Computed values

With DFT-r2SCAN, we obtain for CaO2 [C2/c] (gap: HSE06, wavelength: 589, thickness: 500) a calculated Kane energy at the minimum direct band gap of 0.03 eV.